B3LYP-D4/C-PCM gives the first transition state in the aqueous oxidation of the Ge-Te bond of GeH2(OH)-TeGeH3 (a cluster model of GeTe) by Br2 (3 further explicit waters, etchant at 1 mol/L, multistep oxidation; at this point: Te-Br forms) a Ge-Te distance (bond to the leaving group) of 2.580 Å and a magnitude of the imaginary frequency of 46 cm-1.
B3LYP-D4/C-PCM predicts that TS1 for Ge–Te cleavage by HF in the GeTe cluster model GeH₂(OH)-TeGeH₃ in aqueous solution (3 further explicit waters, etchant at 1 mol/L, associative path; at this point: Ge-F forms and 2 H transfers) has a Ge-Te distance (bond to the leaving group) of 2.734 Å, a magnitude of the imaginary frequency of 269 cm-1, a Ge-F distance (forming bond) of 2.116 Å and an angle between the forming bond and the bond to the leaving group of 178 degrees.
B3LYP-D4/C-PCM predicts that the fourth transition state in the aqueous oxidation of the Ge-Te bond of GeH2(OH)-TeGeH3 (a cluster model of GeTe) by H2O2 (3 further explicit waters, etchant at 1 mol/L, multistep oxidation; at this point: 2 H transfers) has a Ge-Te distance (bond to the leaving group) of 2.669 Å and a magnitude of the imaginary frequency of 187 cm-1.
B3LYP-D4/C-PCM predicts that the intermediate in the aqueous cleavage of the Ge-Te bond of GeH2(OH)-TeGeH3 (a cluster model of GeTe) by acid hydrolysis with H3O⁺ (3 further explicit waters, etchant at 1 mol/L, direct path with no adduct; at this point: with the bond whole) has a Ge-Te distance (bond to the leaving group) of 2.669 Å.